First-principles data

With DFT (LDA), we obtain for the (001) facet of trinickel aluminide in Pmmn, no. 59 (t_film = 4.3 Å) a vacuum work function of 4.95 eV.

Calculations on the (010) surface of TiIrGe in Pnma (5.9 Å film) with r2SCAN+rVV10 yield a vacuum work function of 4.50 eV.

With DFT-r2SCAN, we obtain for the (100) facet of InGa₂N₂As in Imm2, no. 44 (t_film = 6.9 Å) a vacuum work function of 4.46 eV.

Calculations on the (110) facet of NbW in P4/nmm, no. 129 (t_film = 11.2 Å) with DFT-HSE06 yield a vacuum work function of 3.92 eV.

Calculations on the (100) facet of Nb₂MoGa₂ in P4/mbm, no. 127 (t_film = 13.5 Å) with optB88-vdW yield a vacuum work function of 4.50 eV.

Calculations on the (112̄0) facet of SrY₂S₃ in P3̄m1, no. 164 (t_film = 5.9 Å) with DFT-PBEsol yield a vacuum work function of 2.43 eV.

With DFT-PBEsol, we obtain for the (10-10) surface of Ti2Al in P63/mmc (3.9 Å film) a vacuum work function of 4.13 eV.

With DFT-r2SCAN, we obtain for the (100) surface of BaIrNiAs2 in I-4m2 (6.0 Å film) a vacuum work function of 3.41 eV.